Calculated properties

With PET-OMat-S (machine-learned potential), we obtain for MnAgAl2 (P4/mmm) (remark: without LO-TO splitting) a highest phonon wavenumber at q = 0 (without LO–TO splitting) of 305 cm-1. With PET-OMAD-S (machine-learned potential), we obtain for HfPdAgAl (F-43m) (remark: without LO-TO splitting) a highest phonon wavenumber at q = 0 (without LO–TO splitting) of 227 cm-1. With PBEsol, we obtain for HfPtCuIn (F-43m) (remark: without LO-TO splitting) a highest phonon wavenumber at q = 0 (without LO–TO splitting) of 155 cm-1. With PBEsol, we obtain for Ta2WMo6 (C2/m) (remark: without LO-TO splitting) a highest phonon wavenumber at q = 0 (without LO–TO splitting) of 261 cm-1. With MACE-MPA-0 (machine-learned potential), we obtain for ScSeS (P21) (remark: without LO-TO splitting) a highest phonon wavenumber at q = 0 (without LO–TO splitting) of 292 cm-1. Calculations on CaPdZn2Ge (Imm2) with PET-OMAD-S (machine-learned potential) (remark: without LO-TO splitting) yield a highest phonon wavenumber at q = 0 (without LO–TO splitting) of 232 cm-1. Calculations on ZrSnSe4 (P21/m) with PET-OMAD-S+D3(BJ) (machine-learned potential) (remark: without LO-TO splitting) yield a highest phonon wavenumber at q = 0 (without LO–TO splitting) of 256 cm-1. Calculations on LaScAgGa (F-43m) with PBEsol (remark: without LO-TO splitting) yield a highest phonon wavenumber at q = 0 (without LO–TO splitting) of 156 cm-1. Calculations on SrCa2Ga2 (P4/mbm) with PBEsol (remark: without LO-TO splitting) yield a highest phonon wavenumber at q = 0 (without LO–TO splitting) of 170 cm-1. With PET-MAD-S 1.6 (machine-learned potential), we obtain for Pb3SSeTe (P21/m) (remark: without LO-TO splitting) a highest phonon wavenumber at q = 0 (without LO–TO splitting) of 244 cm-1. With PET-OMat-S (machine-learned potential), we obtain for IrCu (C2/m) (remark: without LO-TO splitting) a highest phonon wavenumber at q = 0 (without LO–TO splitting) of 239 cm-1. With MACE-MPA-0 (machine-learned potential), we obtain for InAu2Sb (P-6m2) (remark: without LO-TO splitting) a highest phonon wavenumber at q = 0 (without LO–TO splitting) of 146 cm-1. With PET-OMat-S (machine-learned potential), we obtain for Rh6Zn5B (Immm) (remark: without LO-TO splitting) a highest phonon wavenumber at q = 0 (without LO–TO splitting) of 288 cm-1. Calculations on MgHg3ZnTe5 (R3m) with MACE-MPA-0+D3(BJ) (machine-learned potential) (remark: without LO-TO splitting) yield a highest phonon wavenumber at q = 0 (without LO–TO splitting) of 254 cm-1. With PBEsol, we obtain for La2ZnPtO6 (R-3) (remark: without LO-TO splitting) a highest phonon wavenumber at q = 0 (without LO–TO splitting) of 650 cm-1. Calculations on Ba3TcO6 (C2/m) with PBEsol (remark: without LO-TO splitting) yield a highest phonon wavenumber at q = 0 (without LO–TO splitting) of 721 cm-1.